Computed values

When Hf2NiSi2 [P4/mbm] is calculated with HSE06, the volume is 15.6 Å³/atom.
When F_O in lanthanum aluminum oxide (La₉Al₃O₂) [P-3m1, #164] (1 in 4) is calculated with optPBE-vdW (remark: doubtful: it includes the strain energy of another functional's geometry), the substitution energy is 1.01 eV.
We ran LDA on a neutral Al vacancy (site 3 of 3) in InAl3As4 [P3m1] (32-atom cell) (remark: doubtful: the moment doesn't fit the electron count, so bands are partly filled on this k-mesh) and found that its net spin moment of the cell is 0.694 μB and its largest spin moment on one atom is 0.071 μB.
When ordered AgInS₀.₅Te₀.₅Se [C2, #5] is calculated with PBEsol, the bulk modulus is 52 GPa.
We ran PBEsol+DMFT on the (100) surface of BiMnO3 [Pnma] (11.2 Å film) and found that its largest lasting moment of a d shell in the paramagnet is 3.906 μB and its largest instantaneous moment of a d shell is 3.988 μB.
When V_Li⁰ in lithium yttrium tungstate [P2/c, #13] (48-atom cell) is calculated with r²SCAN+D3(BJ), the net spin moment of the cell is 1 μB and the largest spin moment on one atom is 0.240 μB.
We ran r2SCAN on the Mg-Y-Pd-Ga compound Mg₃Y₃PdGa₂ [P31m, #157] and found that its lattice constant a is 7.324 Å and its lattice constant c is 4.312 Å.
We ran SG4 on Ba₃Mg₃Au₆ZnCd₂ [C2, #5] and found that its density of states within about 0.4 eV of the Fermi level is 0.481 states/eV per atom.
We ran r²SCAN+SOC on a (110)-oriented Y₃RhPd₂InSn₂ surface [Amm2, #38] (3.6 Å film) (remark: doubtful: it includes the strain energy of another functional's geometry) and found that its surface energy is 1.25 J/m2.
When a (110)-oriented α-iron surface (7.9 Å film) is calculated with PBEsol, the net moment is 2.31 μB/atom.
When Cl substituting for Br in vacancy-ordered double perovskite Cs2TeBr6 [Fm-3m] (1 in 24) is calculated with r²SCAN+D3(BJ), the substitution energy is -0.21 eV.
When potassium hexafluoroarsenate [C2/m, #12] is calculated with LDA (remark: doubtful: it includes the strain energy of another functional's geometry), the energy of formation is -2.49 eV/atom.